First-principles data

oxygen vacancy with an added chlorine atom near the interface of orthorhombic HfO2(100) deposited on amorphous SiO2, 0.7 Å beyond interface 1, inside orthorhombic HfO2 | HSE06 (remark: one site in one model; not checked against measurements) | binding energy (positive if bound) relative to a free Cl atom (charge +1 before and after) 3.25 eV | binding energy (positive if bound) relative to a free Cl atom (charge 0 before and after) 2.55 eV | binding energy (positive if bound) relative to a free Cl atom (Fermi level at the CBM of orthorhombic HfO2) 3.16 eV